First-principles data

With LDA, we obtain for the TlKCl₂ (110) surface (Fm3̄m, #225) (film thickness 10.6 Å) a VBM depth below vacuum of 6.0 eV.
Calculations on the HgLi₂HF₆ (100) surface (C2/m, #12) (film thickness 11.2 Å) with r2SCAN yield a VBM depth below vacuum of 8.0 eV.
Calculations on the AgKC₂ (110) surface (P4/mmm, #123) (film thickness 9.0 Å) with r²SCAN+rVV10 yield a VBM depth below vacuum of 5.3 eV.
With HSE12, we obtain for the Zn₂SiO₄ (101) surface (I4̄2m, #121) (film thickness 4.0 Å) a VBM depth below vacuum of 8.3 eV.